First-principles data

| Compound | Symmetry | experimental value | Functional | Remark | ΔEf [eV atom⁻¹] |
|---|---|---|---|---|---|
| intermetallic ScPt₂Ga | P6₃/mmc, No. 194 | - | PET-OMat-S (machine-learned potential) | - | -1.01 |
| lithium zinc aluminum oxide LiZn₂AlO₄ | I4̄2m, No. 121 | - | r2SCAN meta-GGA | - | -2.32 |
| thallium metaniobate | P4mm, No. 99 | - | MACE-MPA-0 (machine-learned potential) | doubtful: it relaxed to a cell whose proportions differ from the given one's by over 8% | -2.17 |
| lithium strontium iodide Li₂SrI₄ | C2/m, No. 12 | - | DFT (PBEsol) | - | -1.58 |
| Pd2AgGa2 | P-3m1 | - | LAK | doubtful: it includes the strain energy of another functional's geometry | -0.26 |
| intermetallic FePt₄Ni₄ | I4/mmm, No. 139 | - | BEEF-vdW | doubtful: it includes the strain energy of another functional's geometry | -0.11 |
| ordered Sc₀.₂₅Ga₀.₅Al₀.₂₅N | Pmm2, No. 25 | - | optB88-vdW | doubtful: it includes the strain energy of another functional's geometry | -1.13 |
| GaBNAs | P6̄m2, No. 187 | - | PBEsol+D3(BJ) | doubtful: it relaxed to a cell whose proportions differ from the given one's by over 8% | 0.22 |
| Ag3Cu | P4/mmm | - | r2SCAN+rVV10 | doubtful: it includes the strain energy of another functional's geometry | 0.06 |
| intermetallic Lu₂ZrIn | P4/mmm, No. 123 | - | HSE06 hybrid DFT | - | -0.25 |
| Ca5P8 | C2/m | - | PET-OMAD-S+D3(BJ) (machine-learned potential) | - | -0.99 |
| AlGaP2Te6Se2 | P1 | - | HSE06 hybrid DFT | - | -0.18 |
| Ti4RuAg | P4/mmm | - | DFT (PBEsol) | - | -0.29 |
| magnesium scandium zirconium nitride MgScZr₂N | P4/mmm, No. 123 | - | r2SCAN+SOC | - | -0.86 |
| manganese silicide MnSi₄ | Im3̄m, No. 229 | - | DFT (PBEsol) | - | 0.00 |
| SnSbO₂I | I4mm, No. 107 | - | HSE06 hybrid DFT | - | -1.02 |
| thallium copper selenide TlCuSe | P4/nmm, No. 129 | formation enthalpy = -81.37 kJ/mol (298 K, EMF) | r2SCAN+rVV10 | - | -0.29 |
| titanium tantalum antimonide Ti₂TaSb | P4/mmm, No. 123 | - | DFT-LDA | - | -0.38 |
| sodium thallium bromide Na₂Tl₃Br₅ | C2/m, No. 12 | - | MACE-MPA-0 (machine-learned potential) | - | -1.28 |
| zirconium carbide Zr₃C₂ | P3̄m1, No. 164 | - | r2SCAN+SOC | - | -0.90 |
| MgAu₂SiSSe₃ | Cm, No. 8 | - | DFT-LDA | - | -0.41 |
| sodium gold fluoride NaAuF₂ | P2₁/m, No. 11 | - | DFT (PBEsol) | - | -1.53 |
| intermetallic TaTi₂Mo₅ | I4/mmm, No. 139 | - | DFT (PBEsol) | - | -0.12 |
| intermetallic YScHf₂Ag₂ | P1̄, No. 2 | - | MS-PBEl | doubtful: it includes the strain energy of another functional's geometry | -0.16 |
| ordered Sn₀.₅Ge₀.₅Se₀.₅Te₀.₅ | Pmn2₁, No. 31 | - | DFT-LDA | - | -0.20 |
| ordered Hf₀.₅Zr₀.₅NbGe | I4mm, No. 107 | - | MACE-MPA-0 (machine-learned potential) | - | -0.67 |
| ordered Ga₀.₅Al₀.₅BN₂ | Pm, No. 6 | - | PET-OMat-S (machine-learned potential) | - | -0.87 |
| AuAsTe | Cm | - | optB88-vdW | - | -0.02 |
| TaZn3 | P-6m2 | - | MACE-MPA-0 (machine-learned potential) | - | 0.08 |
| niobium germanide NbGe | P6₃/mmc, No. 194 | - | DFT-LDA | - | -0.12 |
| sodium magnesium silver fluoride NaMgAgF₆ | P312, No. 149 | - | SCAN | - | -2.42 |
| Sr₉Te₂Se | C2/m, No. 12 | - | BEEF-vdW | - | -0.84 |